crystal	space group	theory	ΔH$_f$ [eV/atom]
SrLaAgSe3	Pnma	r2SCAN+rVV10	-1.80
monoclinic Ti$_6$Ir$_2$N	C2/m	r2SCAN	-0.92
cubic BaMnGa$_3$	Pm-3m	r2SCAN	-0.37
Ba3Sr2In3	Immm	r2SCAN	-0.39
orthorhombic Mg$_3$AlSb$_3$	Pnma	r2SCAN	-0.34
hexagonal YAu$_2$Sn	P6$_3$/mmc	r2SCAN	-0.74
orthorhombic Rh$_5$PtIn$_6$	Cmmm	r2SCAN	-0.51
monoclinic Pt$_3$Sn$_2$Ge$_2$	C2/m	r2SCAN	-0.43
orthorhombic La$_3$Pd$_2$Cu$_9$	Immm	r2SCAN	-0.26
orthorhombic Tm$_2$Ru$_3$Ge$_5$	Ibam	r2SCAN	-0.66
monoclinic WSb$_2$O$_6$	P2$_1$	r2SCAN	-1.83
Ra2CoMoO6	Fm-3m	r2SCAN+U	-2.40
pyrite-type Ir$_3$Te$_8$	R-3	r2SCAN+rVV10	-0.30
cubic TiVMoIr	F-43m	r2SCAN	-0.59
cubic AgAuZnAl	F-43m	r2SCAN	-0.17
tetragonal CaLa$_3$Mg$_2$	P4/mmm	r2SCAN	-0.06
monoclinic Sr$_3$MgAu$_3$	C2/m	r2SCAN	-0.72
FrTlAs	P-1	r2SCAN+rVV10	-0.37
Ta4Mo	I4/m	r2SCAN	-0.10
tetragonal NbPt$_2$Be	P4/mmm	r2SCAN	-0.78
Bi5FeTi3O15	Cm	r2SCAN+U	-2.13
Na3PrTm2S6	C2/m	r2SCAN	-2.12
orthorhombic KWSbO$_6$	Ima2	r2SCAN	-2.07
Li4MnFeO6	C2	r2SCAN+U	-2.02